## chlorine-passivated Si0.5Ge0.5(100)-2×1 surface (one Cl on each dimer atom), C atom (in C2H5Zn; bonded to 2 H, C and Zn) of reacted ZnEt2 (split into C2H5ClZn (with Cl from the slab, on Cl) and C2H5 (on Ge)), coverage 0.82 per nm²
r²SCAN+rVV10 results
remark: one random arrangement of the alloy; other products may be lower
C–H bond length: 1.09 angstrom
d(C–C): 1.53 angstrom
C–Zn bond length: 1.93 angstrom
vertical offset Δz from the highest non-H atom of the pre-adsorption surface: 2.8 angstrom